Calculations on 1T-CrTe2 with BEEF-vdW yield a lowest optical phonon at the zone centre (negative if imaginary) of 96.62 cm⁻¹. With PET-OMat-S (machine-learned potential), we obtain for Y2Ga2AlN5 (R-3m) a lowest optical phonon at the zone centre (negative if imaginary) of -184.8 cm⁻¹.